Formula & Symmetry & Case & Method & Remark & Result \\
\hline
Mg-Sn co-doped h-BN-like GaN (16.7% Mg, 16.7% Sn of cation sites), constrained to be planar & - & stress-free, one quasi-random Ga32Mg8Sn8N48 cell & DFT (LDA) & the same calculation in HSE06 missed its lab check & calculated band gap Eg (counting any defect levels) 0.72 eV \\
reaction MoO(Cp)* → Mo(Cp)* + O* on Mo(110) & - & - & harmonic transition-state theory on rev-vdW-DF2 & this method missed its lab check on barriers; an adsorbate's ring lies on the surface, and has nearly left its metal; the barrier may be too low, as DFT didn't follow the whole path & base-10 logarithm of the per-site reverse rate constant in s⁻¹ at 300 °C and unit coverages 6.8 \\
cubic BN & - & interstitial Fe atom (Feᵢ), charge -1, 1 unpaired electron, no free-carrier scattering & HSE06 (partly with r2SCAN force constants) + T-matrix and Boltzmann transport & the same calculation in r2SCAN missed its lab check on dopants that give free carriers; the defect's scattering is probably a little low; leaves out scattering by the defect's spin or reorientation; may not be converged in the phonon mesh; rough, as it's largely extrapolated to long waves; from a small supercell, whose images affect the defect strongly & lattice thermal conductivity (LTC) with 1 × 10^21 defects/cm^3 at room temperature 71.3 W/m·K \\
polar orthorhombic (Pca21) HfO2 with Er on 6.25% of the cation sites and compensating vacancies on 1.56% of the O sites & - & (001) film at -2% biaxial strain, one quasi-random Hf30Er2O63 cell, uniform polarization reversal through the tetragonal structure & DFT-r2SCAN & the same calculation in r2SCAN+rVV10 missed its lab check; real films switch at far lower fields & homogeneous-switching coercive field from the path's steepest slope, forward 16.1 MV/cm; intrinsic Ec from the steepest slope of the path (backward) 11.6 MV/cm \\
amorphous 1:2:1 indium-gallium-zinc oxide & - & Ga atom (bonded to 4 O; 3.34 Å from the defect) at interstitial H (charge -1; as H on metal; nearest metals Ga at 1.6 Å, Zn at 2.1 Å, In at 2.8 Å, Zn at 3.0 Å and Zn at 3.2 Å) & HSE06 on r2SCAN geometries & such values missed their lab check; a learned potential made the glass; usually not the lowest form at this charge & ⁷¹Ga quadrupolar coupling constant C_Q 11.2 MHz \\
gas-phase dissociation CrCp(CO)(NO)⁺ → CrCp(NO)⁺ + CO & - & - & ωB97M-V//ωB97X-D3(BJ) & not checked against measurements; a ground state's spin is unsure; spin-contaminated & ΔE_diss(0 K) 1.10 eV \\
cubic GaSb & F4̄3m, cubic & lattice Sb atom given an initial recoil energy, bonded to 4 Ga, 144-atom cell at 0 K, kicked along [1 0.08 0.09], 55° from pointing at a bonded neighbour, on a line that passes 1.6 Å from the Ga atom 4.8 Å ahead & r2SCAN molecular dynamics & not checked against measurements; the atoms were still rearranging at a trajectory's end & stored energy E_stored of the relaxed displacement damage from a primary knock-on atom of 13.1 eV 1.40 eV \\
gas-phase dissociative electron attachment e⁻ + Y(NHMe)3 → Y(NHMe)2⁻ + NHMe & - & - & ωB97M-V//ωB97X-D3(BJ) & not checked against measurements & 0 K thermochemical threshold energy 3.08 eV \\
diamond-cubic Ge & Fd3̄m, cubic & Al at a substitutional site paired with an interstitial O atom (Al_Ge–Oᵢ), at the measured lattice, charge -1, Cs symmetry, local vibrational mode: the 3rd highest of 4, mainly a stretch of Ge-Al & DFT-r2SCAN & less sure, as it changed much with one k-point & vibrational frequency in the harmonic approximation 392 cm-1 \\
hydroxylated wurtzite ZnO(0001), with 5.6 bridging OH per nm² & - & surface O atom (bonded to H and Zn, and to Sn of the adsorbate; donating an H bond to O; 0.6 Å above the adsorbate-free surface's top heavy atom) beside the adsorbed product of the step O-H* + SnBr4 → O-SnBr3* + HBr, coverage 0.92 per nm² & r2SCAN on r2SCAN+rVV10 geometries & the slab has an unscreened polarization field; the product may have lower forms & ground-state q_Bader(O) -1.30 e; atoms-in-molecules (AIM) charge on O with the core vacancy present and its charge counted -0.83 e \\
Pb adatom on free-standing 1L 1H-WSe₂ with a WSe6 nanopore (one W and all six Se bonded to it absent) & - & - & r2SCAN+rVV10 & this method missed its lab check; the empty opening is metastable & E_bind at the most favourable binding site, free-atom reference, positive when bound 6.35 eV; lowest-energy-site energy with respect to bulk lead -3.25 eV; most favourable site energy, adatom on the perfect sheet taken as zero -5.43 eV \\
reaction Al(Me-amd)* → Al* + Me-amd* on Al-terminated Ni2Al3(10-11) & - & Me-amd: N,N'-dimethylacetamidinate & harmonic transition-state theory on RPBE//rev-vdW-DF2 & - & log10(kf/s⁻¹) at 200 °C 7.2; log10(kf/s⁻¹) at 300 °C 8.3; log10(kf/s⁻¹) at 400 °C 9.0; base-10 logarithm of the per-site reverse rate constant in s⁻¹ at 300 °C and unit coverages -2.3 \\